Calculated properties

| formula | space group | system | method | d_max from Pb to its first coordination shell [Å] | strain perpendicular to the (001) plane [%] |
|---|---|---|---|---|---|
| Pb₂ZrTiO₆ | Amm2 | under biaxial strain of +1.5% in the (001) plane | DFT-PBEsol | 2.678 | -1.297 |